Computed values

Crystal	Symmetry	System	Method	Result
Na4Y2ScInS8	C2/m	+3% biaxial strain in the (100) plane, other dimensions held	HSE	onset of strong absorption (10 per μm) 3.462 eV; reflectance at 589 nm 17.68 %; refractive index at 589 nm 2.451; extinction coefficient at 589 nm 0.007; refractive index at 193 nm 2.555; extinction coefficient at 193 nm 1.439
C2CoNi4RuZn2	I4/mmm, No. 139	-	r²SCAN	volume 10.7 Å³/atom